Relaxed structures from a DFT study of these cases:
- C on O's site with added H near the interface of amorphous Al2O3 on β-Ga2O3(-201)
- C on O's site near the interface of amorphous Al2O3 on β-Ga2O3(-201)

They can include metastable forms and reference structures, such as a clean host or a free molecule. Learned potentials proposed many of the starting structures, and made any amorphous part.

A periodic cell (Al48CGa60O161, charge +2), relaxed in r2SCAN:
270
Lattice="10.5862 0 0 0.3246 10.5813 0 0 0 25.3893" pbc="T T T"
Al 0.463 9.924 0.039
Ga 5.966 8.683 0.134
Ga 3.68 6.657 0.222
Ga 7.833 0.142 0.437
Ga 9.883 2.251 0.363
Ga 1.696 4.232 0.448
O 3.385 4.853 0.814
O 5.449 6.943 0.786
O 7.608 9.071 1.036
O 0.995 2.664 1.085
O 6.213 4.011 1.149
O 0.403 5.509 1.076
O 4.764 9.955 1.104
O 9.593 0.468 1.185
O 3.888 1.912 1.237
O 8.39 6.131 1.17
O 6.653 1.434 1.258
O 2.612 7.693 1.281
O 10.493 8.491 1.312
O 1.852 10.428 1.317
O 8.834 3.386 1.424
Ga 6.469 5.886 2.016
Ga 4.35 3.763 2.083
Ga 2.088 1.602 2.237
Ga 1.048 7.183 2.243
Ga 8.7 8.024 2.191
Ga 3.218 9.274 2.167
Ga 5.077 0.795 2.418
Ga 7.282 2.902 2.476
Ga 9.396 4.945 2.487
Ga 10.853 10.114 2.638
O 4.954 5.307 3.123
O 2.779 3.211 3.168
O 7.133 7.359 3.159
O 3.33 0.389 3.302
O 5.52 2.527 3.335
O 9.91 6.716 3.26
O 7.679 4.635 3.363
O 2.086 6.036 3.432
O 4.298 8.193 3.418
O 1.504 8.832 3.407
O 0.641 1.078 3.498
O 9.27 9.448 3.463
O 6.464 10.262 3.516
O 8.333 1.773 3.608
O 10.537 3.934 3.585
Ga 3.803 6.496 3.947
Ga 6.001 8.537 4.008
Ga 1.677 4.362 4.07
Ga 7.805 0.107 4.155
Ga 10.02 2.268 4.151
Ga 9.782 6.886 5.125
Ga 3.223 0.53 5.154
Ga 5.408 2.654 5.189
Ga 7.588 4.768 5.208
Ga 1.417 8.956 5.242
O 4.919 0.973 5.739
O 9.288 5.218 5.74
O 7.096 3.09 5.78
O 0.869 7.29 5.757
O 3.095 9.446 5.763
O 1.523 4.502 5.942
O 6.44 5.961 5.948
O 3.698 6.608 5.86
O 8.638 8.056 5.949
O 5.892 8.711 5.898
O 7.715 0.271 6.004
O 2.099 1.727 5.979
O 9.896 2.4 6.007
O 4.263 3.843 5.963
O 10.834 10.169 5.992
Ga 4.888 5.391 6.939
Ga 1.932 6.236 6.946
Ga 7.087 7.483 6.947
Ga 4.139 8.35 6.924
Ga 0.538 1.146 6.975
Ga 8.141 2.042 7.026
Ga 2.709 3.269 6.972
Ga 10.312 4.16 6.985
Ga 9.264 9.592 6.962
Ga 6.293 10.487 6.964
O 2.565 7.779 7.944
O 9.362 0.785 8.005
O 6.589 1.446 8.048
O 0.948 2.928 7.994
O 8.77 3.581 8.046
O 3.146 5.042 7.993
O 0.381 5.666 8.034
O 5.312 7.121 7.973
O 7.498 9.229 7.977
O 4.765 9.888 7.983
O 1.582 0.087 8.233
O 3.742 2.22 8.244
O 8.106 6.43 8.235
O 10.276 8.554 8.241
O 5.922 4.348 8.257
Ga 3.293 0.51 8.732
Ga 1.415 8.964 8.719
Ga 5.431 2.669 8.768
Ga 7.618 4.769 8.85
Ga 9.8 6.867 8.783
Ga 9.307 0.915 9.845
Ga 0.81 3.113 9.831
Ga 3.029 5.201 9.848
Ga 5.215 7.223 9.831
Ga 7.387 9.349 9.815
O 0.397 1.405 10.39
O 2.514 3.528 10.407
O 6.889 7.691 10.426
O 4.708 5.588 10.506
O 4.022 8.431 10.547
O 9.019 9.888 10.481
O 3.238 0.667 10.628
O 8.203 2.167 10.642
O 1.834 6.37 10.643
O 1.277 9.102 10.577
O 6.241 10.552 10.609
O 5.357 2.739 10.697
O 10.263 4.242 10.738
O 7.509 4.903 10.724
O 9.662 7.041 10.67
Ga 6.676 1.559 11.433
Ga 1.449 0.279 11.495
Ga 3.574 2.472 11.581
Ga 2.476 7.89 11.591
Ga 4.684 9.909 11.582
Ga 0.275 5.842 11.685
Ga 7.887 6.695 11.744
Ga 10.069 8.756 11.651
Ga 8.733 3.682 11.795
Ga 5.811 4.535 11.809
O 10.796 10.281 12.524
O 2.097 1.832 12.604
O 2.871 9.598 12.577
O 4.19 3.931 12.681
O 8.477 8.32 12.697
O 9.167 5.503 12.785
O 6.354 6.095 12.775
O 0.629 7.593 12.81
O 5.641 8.812 12.786
O 9.857 2.508 12.949
O 7.133 3.474 12.897
O 1.355 4.792 12.857
O 4.797 0.856 13.003
O 3.424 6.891 12.963
C 6.268 0.813 13.166
Ga 0.964 3.105 13.28
Ga 3.042 5.173 13.438
Ga 7.245 9.49 13.406
Ga 5.129 7.251 13.482
Ga 10.061 0.867 13.771
Al 2.649 9.7 14.311
O 6.369 1.484 14.478
Al 9.168 5.548 14.571
Al 0.453 7.707 14.626
Al 7.064 3.264 14.728
O 1.191 0.414 14.853
Al 4.605 0.953 14.906
O 4.258 9.91 14.947
O 8.929 0.772 15.15
O 8.747 3.927 15.108
O 0.185 6.033 15.136
O 0.835 2.987 15.161
O 5.679 4.376 15.215
O 2.002 8.345 15.214
O 2.921 5.071 15.25
O 7.926 6.604 15.308
O 7.161 9.41 15.318
O 3.536 2.27 15.393
O 5.254 7.265 15.354
O 9.835 8.733 15.533
Al 6.344 5.933 15.849
Al 1.856 1.727 15.91
Al 7.196 0.633 16.051
Al 4.036 3.893 16.113
Al 9.893 3.008 16.167
Al 5.403 8.932 16.171
Al 8.284 8.104 16.357
Al 10.128 10.335 16.437
O 7.354 2.443 16.483
Al 1.421 5.288 16.452
O 5.325 0.384 16.672
Al 2.206 8.441 17.032
O 10.495 1.492 17.074
O 10.601 4.28 17.207
O 3.86 9.093 17.326
O 2.646 4.279 17.428
O 6.789 5.28 17.41
O 1.415 6.885 17.363
O 6.65 8.19 17.397
O 0.911 9.642 17.44
O 8.525 10.453 17.361
O 2.456 1.085 17.485
O 4.995 3.492 17.683
O 9.19 7.141 17.706
Al 3.958 0.204 17.877
Al 6.825 3.392 17.933
Al 0.923 0.611 18.316
Al 8.122 5.873 18.373
Al 10.81 7.367 18.73
O 8.453 4.128 18.762
Al 3.759 4.157 18.75
Al 10.216 4.094 18.916
Al 7.728 0.503 18.998
O 6.615 1.901 19.053
Al 6.585 8.23 19.182
O 4.374 0.446 19.587
O 10.621 5.725 19.585
O 2.059 7.918 19.608
O 4.135 5.584 19.68
O 7.445 6.742 19.748
O 4.884 8.334 19.737
O 0.475 2.832 19.802
O 7.503 9.591 19.799
O 1.151 0.185 19.941
O 9.153 0.685 19.916
O 10.253 8.581 19.912
O 3.454 2.927 19.982
Al 5.203 2.092 20.236
Al 3.557 7.192 20.156
Al 1.922 3.051 20.829
Al 1.216 9.104 20.834
Al 4.404 9.737 20.786
O 5.802 3.719 20.921
Al 9.05 9.554 20.947
Al 10.527 1.248 20.963
Al 5.003 5.295 21.342
Al 0.287 5.797 21.341
Al 7.955 6.468 21.44
O 1.631 4.637 21.664
O 2.901 9.431 21.746
O 9.202 5.198 21.834
O 4.05 6.848 21.828
O 5.402 1.455 21.914
O 10.596 10.205 21.93
O 1.546 1.808 21.961
O 0.882 7.308 21.995
O 8.635 7.999 21.957
O 6.369 6.228 22.097
O 5.524 9.315 22.079
O 9.488 2.189 22.242
O 8.139 10.543 22.326
Al 5.591 3.109 22.743
O 4.259 4.362 22.725
Al 6.148 0.059 22.751
Al 5.454 7.642 22.845
Al 8.873 3.705 22.919
Al 2.633 4.749 23.169
Al 9.243 0.638 23.254
O 7.169 3.677 23.472
Al 3.089 9.403 23.552
Al 1.728 1.711 23.695
Al 0.971 7.36 23.737
Al 8.614 8.263 23.72
O 6.899 7.955 23.997
O 3.045 0.522 24.094
O 2.048 3.399 24.149
O 2.184 6.122 24.209
O 9.86 7.017 24.246
O 4.25 8.157 24.192
O 1.513 8.945 24.254
O 0.227 1.015 24.363
O 5.256 2.389 24.382
O 9.742 4.13 24.412
O 9.405 9.713 24.413
O 6.188 10.487 24.5
O 8.256 1.663 24.678
Al 6.795 2.859 25.141
Al 4.476 0.952 25.15
Al 9.582 5.636 25.311

A periodic cell (Al48CGa60O161, charge +2), relaxed in r2SCAN:
270
Lattice="10.5862 0 0 0.3246 10.5813 0 0 0 25.3893" pbc="T T T"
Al 0.471 9.911 0.037
Ga 5.974 8.671 0.132
Ga 3.681 6.653 0.219
Ga 7.834 0.135 0.434
Ga 9.881 2.247 0.36
Ga 1.69 4.234 0.433
O 3.378 4.852 0.82
O 5.447 6.94 0.797
O 7.603 9.07 1.048
O 0.988 2.671 1.087
O 6.204 4.011 1.149
O 0.401 5.511 1.08
O 4.764 9.949 1.103
O 9.592 0.465 1.19
O 3.881 1.908 1.23
O 8.388 6.13 1.167
O 6.651 1.429 1.26
O 2.612 7.687 1.286
O 10.489 8.487 1.318
O 1.85 10.424 1.315
O 8.82 3.381 1.42
Ga 6.46 5.88 2.022
Ga 4.341 3.759 2.077
Ga 2.079 1.601 2.226
Ga 1.039 7.182 2.239
Ga 8.691 8.02 2.192
Ga 3.213 9.274 2.161
Ga 5.068 0.791 2.411
Ga 7.269 2.898 2.472
Ga 9.381 4.946 2.48
Ga 10.842 10.112 2.634
O 4.939 5.306 3.132
O 2.768 3.207 3.17
O 7.123 7.358 3.17
O 3.317 0.39 3.294
O 5.503 2.528 3.325
O 9.891 6.716 3.264
O 7.66 4.639 3.354
O 2.066 6.039 3.435
O 4.283 8.199 3.425
O 1.49 8.835 3.41
O 0.629 1.077 3.496
O 9.26 9.445 3.471
O 6.448 10.265 3.521
O 8.314 1.774 3.611
O 10.514 3.937 3.586
Ga 3.782 6.503 3.939
Ga 5.987 8.54 4.009
Ga 10.004 2.267 4.141
Ga 1.658 4.361 4.056
Ga 7.791 0.105 4.152
Ga 3.181 0.55 5.138
Ga 9.742 6.903 5.123
Ga 5.364 2.673 5.169
Ga 7.542 4.791 5.194
Ga 1.374 8.977 5.241
O 4.873 0.996 5.735
O 9.238 5.236 5.745
O 7.048 3.114 5.771
O 0.826 7.314 5.762
O 3.05 9.473 5.772
O 4.217 3.866 5.94
O 1.477 4.519 5.929
O 6.399 5.997 5.93
O 3.652 6.639 5.858
O 5.856 8.74 5.902
O 7.673 0.283 6.002
O 2.045 1.742 5.955
O 9.846 2.41 5.998
O 8.601 8.073 5.961
O 10.781 10.186 5.987
Ga 2.652 3.29 6.939
Ga 4.836 5.426 6.908
Ga 1.888 6.262 6.943
Ga 7.043 7.509 6.947
Ga 4.091 8.381 6.928
Ga 0.488 1.162 6.963
Ga 8.092 2.05 7.002
Ga 10.268 4.17 6.973
Ga 9.224 9.609 6.973
Ga 6.246 10.505 6.955
O 9.297 0.8 8.013
O 6.534 1.47 8.031
O 0.893 2.931 7.975
O 8.718 3.582 8.045
O 3.097 5.061 7.976
O 0.34 5.68 8.016
O 5.27 7.16 7.966
O 2.521 7.806 7.965
O 7.454 9.258 7.995
O 4.721 9.918 7.997
O 1.508 0.104 8.224
O 3.672 2.24 8.199
O 5.875 4.396 8.202
O 8.062 6.46 8.243
O 10.238 8.569 8.256
Ga 3.216 0.537 8.709
Ga 5.362 2.716 8.671
Ga 7.566 4.79 8.804
Ga 9.768 6.875 8.782
Ga 1.368 8.989 8.755
Ga 9.214 0.925 9.849
Ga 0.744 3.109 9.81
Ga 2.963 5.215 9.828
Ga 5.157 7.283 9.816
Ga 7.371 9.368 9.834
O 0.299 1.423 10.42
O 2.438 3.542 10.392
O 6.835 7.721 10.441
O 4.643 5.641 10.461
O 9.004 9.873 10.497
O 3.136 0.674 10.581
O 5.255 2.862 10.57
O 10.178 4.293 10.617
O 1.8 6.402 10.639
O 3.988 8.478 10.588
O 1.229 9.15 10.63
O 5.947 0.004 10.708
O 8.07 2.085 10.748
O 7.434 4.896 10.695
O 9.636 7.043 10.665
Ga 6.391 1.684 11.464
Ga 1.339 0.313 11.595
Ga 3.498 2.467 11.558
Ga 0.246 5.815 11.644
Ga 2.433 7.921 11.631
Ga 4.623 9.996 11.571
Ga 8.662 3.721 11.701
Ga 5.688 4.591 11.738
Ga 7.873 6.673 11.699
Ga 10.071 8.78 11.681
O 4.734 1.209 12.61
O 2.042 1.815 12.62
O 4.114 3.972 12.636
O 2.844 9.65 12.641
O 10.651 10.372 12.634
O 6.32 6.098 12.736
O 8.492 8.224 12.688
O 9.788 2.686 12.833
O 6.958 3.282 12.827
O 1.299 4.757 12.831
O 9.111 5.471 12.754
O 0.653 7.616 12.792
O 5.617 8.904 12.821
O 3.415 6.897 12.943
Ga 0.914 3.053 13.314
Ga 9.239 1.045 13.359
Ga 2.973 5.188 13.431
Ga 5.11 7.276 13.46
Ga 7.276 9.304 13.458
C 7.277 0.662 13.557
Al 4.563 1.113 14.367
O 6.509 1.339 14.423
Al 2.754 9.718 14.411
Al 9.203 5.541 14.554
Al 0.544 7.712 14.607
Al 7.073 3.3 14.766
O 4.43 10.091 14.874
O 1.348 0.294 15.146
O 8.756 3.906 15.067
O 0.225 6.036 15.097
O 9.242 1.128 15.222
O 0.956 2.967 15.153
O 5.729 4.448 15.19
O 2.953 5.085 15.243
O 2.136 8.265 15.187
O 3.679 2.284 15.336
O 8.01 6.65 15.289
O 5.331 7.345 15.314
O 7.296 9.418 15.358
O 9.957 8.807 15.461
Al 6.42 6.02 15.864
Al 1.981 1.726 15.993
Al 9.953 2.834 16.044
Al 4.098 3.916 16.091
Al 5.517 8.992 16.206
Al 10.504 10.433 16.213
Al 7.16 0.595 16.289
O 7.244 2.429 16.447
Al 1.425 5.223 16.427
Al 8.44 8.151 16.377
O 5.532 0.158 16.948
Al 2.294 8.369 17.009
O 0.132 1.498 17.133
O 10.583 4.211 17.128
O 1.486 6.822 17.348
O 3.929 9.06 17.262
O 2.657 4.186 17.389
O 6.878 5.277 17.378
O 6.753 8.11 17.375
O 8.71 10.488 17.354
O 1.036 9.577 17.45
O 2.624 1.089 17.561
O 5.039 3.539 17.672
O 9.294 7.141 17.686
Al 4.061 0.138 17.933
Al 6.859 3.409 17.947
Al 1.074 0.535 18.323
Al 8.214 5.867 18.35
Al 3.765 4.119 18.733
Al 0.308 7.361 18.723
O 8.486 4.106 18.756
Al 10.256 4.039 18.855
Al 7.809 0.478 18.993
O 6.67 1.887 19.043
Al 6.644 8.202 19.16
O 10.661 5.687 19.544
O 2.1 7.887 19.602
O 4.418 0.419 19.652
O 4.15 5.551 19.664
O 7.512 6.719 19.727
O 4.93 8.311 19.715
O 0.503 2.823 19.818
O 7.556 9.564 19.774
O 10.3 8.552 19.922
O 1.188 0.152 19.966
O 9.171 0.657 19.986
O 3.492 2.903 19.981
Al 3.599 7.164 20.139
Al 5.253 2.061 20.243
Al 1.956 3.03 20.826
Al 1.248 9.073 20.849
Al 4.442 9.694 20.805
O 5.839 3.697 20.921
Al 9.091 9.535 20.946
Al 10.567 1.23 20.97
Al 5.034 5.271 21.329
Al 0.322 5.763 21.306
Al 7.996 6.446 21.425
O 1.67 4.619 21.657
O 9.24 5.177 21.827
O 4.09 6.829 21.812
O 2.935 9.39 21.756
O 5.457 1.444 21.931
O 1.579 1.792 21.965
O 0.91 7.273 21.983
O 8.661 7.979 21.952
O 10.637 10.178 21.955
O 6.406 6.21 22.077
O 5.566 9.286 22.088
O 9.521 2.171 22.261
O 8.169 10.502 22.344
Al 5.623 3.098 22.745
O 4.29 4.351 22.723
Al 6.179 0.038 22.757
Al 5.488 7.613 22.843
Al 8.902 3.692 22.918
Al 2.661 4.731 23.165
Al 9.272 0.616 23.254
O 7.197 3.673 23.479
Al 3.104 9.382 23.559
Al 1.744 1.695 23.698
Al 0.983 7.338 23.723
Al 8.63 8.258 23.708
O 6.92 7.931 24.006
O 3.061 0.503 24.096
O 2.069 3.385 24.151
O 2.198 6.103 24.207
O 9.874 7.009 24.242
O 4.269 8.134 24.191
O 1.528 8.92 24.259
O 0.245 1 24.373
O 5.274 2.383 24.386
O 9.761 4.122 24.422
O 9.419 9.699 24.426
O 6.204 10.473 24.506
O 8.265 1.653 24.682
Al 4.489 0.947 25.146
Al 6.811 2.859 25.144
Al 9.584 5.636 25.308

A periodic cell (Al48CGa60O161, charge +2), relaxed in r2SCAN:
270
Lattice="10.5862 0 0 0.3246 10.5813 0 0 0 25.3893" pbc="T T T"
Al 0.462 9.934 0.021
Ga 5.975 8.677 0.119
Ga 3.678 6.661 0.207
Ga 9.878 2.257 0.34
Ga 7.828 0.14 0.412
Ga 1.686 4.238 0.429
O 3.37 4.862 0.833
O 5.444 6.947 0.799
O 0.979 2.682 1.098
O 0.392 5.516 1.085
O 7.597 9.081 1.055
O 4.764 9.949 1.107
O 9.589 0.468 1.184
O 3.877 1.912 1.233
O 6.207 4.018 1.154
O 8.388 6.139 1.168
O 6.652 1.426 1.272
O 2.615 7.685 1.298
O 10.484 8.49 1.322
O 1.845 10.428 1.319
O 8.824 3.38 1.427
Ga 6.458 5.883 2.015
Ga 4.338 3.761 2.073
Ga 2.076 1.602 2.221
Ga 1.036 7.182 2.239
Ga 8.689 8.021 2.183
Ga 3.216 9.277 2.153
Ga 5.073 0.789 2.4
Ga 7.271 2.896 2.466
Ga 9.388 4.943 2.47
Ga 10.839 10.11 2.624
O 4.94 5.306 3.139
O 2.768 3.203 3.182
O 7.125 7.358 3.178
O 3.315 0.388 3.292
O 5.501 2.53 3.322
O 9.89 6.713 3.273
O 7.664 4.64 3.352
O 4.278 8.204 3.444
O 1.486 8.834 3.419
O 0.627 1.069 3.508
O 2.057 6.043 3.457
O 9.264 9.44 3.483
O 6.441 10.269 3.537
O 8.31 1.779 3.626
O 10.507 3.939 3.606
Ga 3.78 6.502 3.937
Ga 5.986 8.54 4.007
Ga 7.792 0.104 4.143
Ga 10.005 2.262 4.144
Ga 1.656 4.356 4.061
Ga 3.177 0.543 5.129
Ga 9.743 6.891 5.127
Ga 5.357 2.673 5.159
Ga 7.544 4.788 5.183
Ga 1.379 8.97 5.244
O 4.866 0.997 5.732
O 7.041 3.115 5.768
O 9.233 5.229 5.766
O 0.814 7.319 5.793
O 3.05 9.473 5.791
O 4.212 3.859 5.942
O 1.471 4.505 5.943
O 6.401 5.986 5.939
O 3.654 6.635 5.871
O 5.869 8.739 5.917
O 7.681 0.27 6.004
O 2.046 1.73 5.963
O 9.847 2.384 6.014
O 8.614 8.06 6.001
O 10.794 10.166 6.039
Ga 2.66 3.273 6.948
Ga 4.838 5.409 6.911
Ga 1.89 6.25 6.945
Ga 4.09 8.373 6.937
Ga 6.238 10.509 6.931
Ga 0.512 1.149 6.978
Ga 8.08 2.043 6.974
Ga 10.273 4.158 6.984
Ga 7.044 7.489 6.951
Ga 9.227 9.598 6.991
O 9.265 0.774 8.047
O 6.532 1.462 8.02
O 0.891 2.907 7.996
O 3.097 5.043 7.975
O 0.337 5.682 8.024
O 5.28 7.157 7.974
O 2.511 7.798 7.975
O 7.465 9.281 8.025
O 4.74 9.904 8.022
O 8.724 3.551 8.058
O 3.678 2.212 8.202
O 5.879 4.374 8.202
O 1.514 0.093 8.266
O 8.066 6.456 8.258
O 10.182 8.621 8.381
Ga 5.363 2.696 8.701
Ga 3.231 0.519 8.755
Ga 7.57 4.775 8.797
Ga 9.771 6.873 8.801
Ga 1.364 8.975 8.78
Ga 9.15 1.134 9.813
Ga 0.771 3.07 9.839
Ga 2.965 5.182 9.823
Ga 5.16 7.283 9.824
Ga 7.137 9.432 9.799
O 0.246 1.39 10.449
O 2.451 3.512 10.397
O 4.643 5.642 10.431
O 6.846 7.76 10.451
O 5.793 0.107 10.639
O 3.09 0.668 10.627
O 5.194 2.887 10.579
O 10.183 4.259 10.607
O 4.003 8.488 10.585
O 7.944 2.2 10.664
O 7.452 4.939 10.675
O 1.822 6.359 10.656
O 9.691 7.031 10.692
O 1.231 9.077 10.662
O 8.668 10.19 10.891
Ga 1.367 0.275 11.611
Ga 6.292 1.751 11.568
Ga 3.461 2.472 11.646
Ga 8.656 3.728 11.706
Ga 5.657 4.62 11.698
Ga 0.29 5.72 11.674
Ga 7.905 6.64 11.69
Ga 2.52 7.854 11.652
Ga 4.593 10.012 11.664
Ga 10.272 8.566 11.861
C 8.315 10.554 12.127
O 1.977 1.807 12.636
O 4.755 1.212 12.698
O 6.899 3.291 12.721
O 4.123 3.977 12.654
O 6.343 6.094 12.705
O 8.615 8.104 12.726
O 2.894 9.604 12.665
O 10.804 10.207 12.685
O 9.745 2.616 12.809
O 1.326 4.665 12.837
O 9.128 5.407 12.762
O 5.658 8.888 12.795
O 3.491 6.833 12.934
O 0.786 7.444 12.874
Ga 9.302 0.924 13.286
Ga 0.842 3.013 13.421
Ga 7.343 9.296 13.356
Ga 2.971 5.16 13.483
Ga 5.162 7.268 13.497
Al 4.681 1.202 14.528
Al 6.902 3.371 14.548
Al 2.792 9.723 14.451
Al 9.146 5.5 14.601
Al 0.62 7.592 14.706
O 6.361 1.697 14.864
O 4.459 10.141 14.896
O 8.566 3.871 15.033
O 1.301 0.258 15.121
O 9.069 0.929 15.098
O 0.201 5.923 15.127
O 0.753 2.927 15.232
O 5.681 4.516 15.203
O 2.211 8.229 15.198
O 7.266 9.509 15.176
O 3.547 2.306 15.347
O 2.894 5.05 15.278
O 8.016 6.677 15.303
O 5.341 7.369 15.322
O 10.011 8.722 15.406
Al 6.446 6.066 15.931
Al 1.865 1.712 16.012
Al 7.319 0.666 16.082
Al 4.071 3.892 16.113
Al 9.649 2.759 16.225
Al 5.564 9.064 16.158
Al 10.509 10.345 16.152
Al 8.481 8.277 16.435
Al 1.366 5.133 16.474
O 5.635 0.165 16.989
O 7.954 2.277 16.978
Al 2.362 8.316 17.028
O 0.084 1.371 17.093
O 10.479 4.165 17.198
O 8.72 10.201 17.202
O 1.491 6.78 17.326
O 6.764 8.106 17.315
O 3.974 9.07 17.252
O 2.656 4.154 17.432
O 6.944 5.239 17.39
O 1.048 9.477 17.436
O 2.597 1.044 17.543
O 5.101 3.502 17.655
O 9.313 7.169 17.7
Al 4.103 0.163 17.907
Al 6.981 3.385 18.08
Al 1.058 0.442 18.289
Al 8.226 5.912 18.374
Al 3.82 4.096 18.732
Al 0.325 7.393 18.697
Al 7.803 0.499 18.826
Al 10.222 4.077 18.936
O 8.467 4.215 18.976
O 6.643 1.884 19.136
Al 6.632 8.245 19.108
O 10.701 5.724 19.556
O 2.12 7.899 19.575
O 4.394 0.427 19.651
O 4.18 5.548 19.652
O 7.487 6.782 19.716
O 4.931 8.321 19.703
O 7.557 9.604 19.698
O 0.482 2.841 19.848
O 9.163 0.667 19.873
O 10.31 8.566 19.916
O 1.179 0.157 19.951
O 3.499 2.911 19.996
Al 3.614 7.161 20.113
Al 5.237 2.046 20.272
Al 1.954 3.042 20.822
Al 1.242 9.091 20.839
Al 4.424 9.698 20.787
Al 10.538 1.255 20.908
Al 9.068 9.579 20.873
O 5.827 3.702 20.95
Al 5.038 5.281 21.332
Al 0.333 5.8 21.309
Al 7.991 6.477 21.397
O 1.67 4.636 21.665
O 9.247 5.22 21.836
O 4.089 6.842 21.797
O 2.921 9.404 21.755
O 8.652 8.014 21.922
O 10.606 10.221 21.918
O 5.411 1.456 21.968
O 1.575 1.801 21.956
O 0.922 7.308 21.987
O 6.411 6.223 22.074
O 5.547 9.299 22.083
O 9.5 2.194 22.234
O 8.15 10.53 22.315
Al 6.165 0.05 22.747
Al 5.613 3.118 22.752
O 4.294 4.385 22.751
Al 5.486 7.624 22.825
Al 8.896 3.72 22.898
Al 9.263 0.633 23.212
Al 2.656 4.743 23.165
O 7.195 3.693 23.483
Al 3.105 9.395 23.549
Al 1.74 1.705 23.68
Al 0.983 7.359 23.724
Al 8.628 8.28 23.672
O 6.921 7.95 23.996
O 3.056 0.514 24.099
O 2.065 3.393 24.153
O 2.191 6.114 24.218
O 9.871 7.032 24.236
O 4.266 8.14 24.19
O 1.527 8.94 24.262
O 0.237 1.018 24.364
O 5.271 2.408 24.402
O 9.753 4.133 24.42
O 9.409 9.719 24.409
O 6.203 10.487 24.506
O 8.257 1.669 24.682
Al 4.487 0.966 25.135
Al 6.817 2.879 25.133
Al 9.58 5.654 25.296
